| Formula | Symmetry | Functional | Computed bandgap [eV] |
|---|---|---|---|
| NaLiNpO4 | Imma | HSE06 | 3.59 |